Computed values

MgCdZn<sub>2</sub>O<sub>4</sub> in I-4
functional: HSE12s
theoretical widest gap in the density of states around E<sub>F</sub>: 2.839 eV
theoretical E<sub>LUMO</sub> − E<sub>HOMO</sub>: 2.839 eV